- Al(C2H5)2(hfac) adsorbed on Al-terminated θ-CuAl2(001), hfac: hexafluoroacetylacetonate: r²SCAN+rVV10//rev-vdW-DF2 (remark: the same calculation in rev-vdW-DF2 missed its lab check on binding energies) ΔG$_{ads}$ (harmonic approximation, 200 °C, 10 Pa) -1.08 eV, ΔG$_{ads}$ (harmonic approximation, 300 °C, 10 Pa) -0.75 eV, ΔG$_{ads}$ (harmonic approximation, 400 °C, 10 Pa) -0.42 eV
- Co(CO)$_{4}$ adsorbed on the Al/Co-terminated CoAl(110) surface: r²SCAN+rVV10//rev-vdW-DF2 (remark: the same calculation in rev-vdW-DF2 missed its lab check on binding energies; some starts fell apart, so it may be short-lived; the slab's lower magnetic state isn't used) ΔG$_{ads}$ (harmonic approximation, 200 °C, 10 Pa) -2.61 eV, ΔG$_{ads}$ (harmonic approximation, 300 °C, 10 Pa) -2.32 eV, ΔG$_{ads}$ (harmonic approximation, 400 °C, 10 Pa) -2.02 eV